Formula  Case  Theory  Remark  On-site force constant (stiffest axis, with all other atoms held) [eV/Å²]  On-site force constant (middle axis, with all other atoms held) [eV/Å²]  On-site force constant (softest axis, with all other atoms held) [eV/Å²]
monoclinic HfO<sub>2</sub>  N-Ti pair (N<sub>i</sub>–Ti<sub>Hf</sub>), charge +3, C1 symmetry, atom: the defect's N, with 3 O, 1 Ti and 2 Hf as neighbours  DFT-r2SCAN  the structure may be metastable in r2SCAN  39.5  26.8  22.0
monoclinic ZrO<sub>2</sub>  interstitial N atom, charge +2, C1 symmetry, atom: the defect's N, with 2 O and 3 Zr as neighbours  DFT-r2SCAN  -  42.8  29.4  4.30
sapphire (Al<sub>2</sub>O<sub>3</sub>)  Ga-C pair (Ga<sub>Al</sub>–C<sub>O</sub>), charge +2, C1 symmetry, atom: the defect's C, with 2 O, 1 Ga and 2 Al as neighbours  DFT-r2SCAN  -  32.8  23.4  17.0
4H-SiC  O-F pair (O<sub>i</sub>–F<sub>C</sub>), 4H polytype, charge +1, Cs symmetry, atom: the defect's F, with 2 Si and 1 O as neighbours  DFT-r2SCAN  -  19.2  15.6  5.27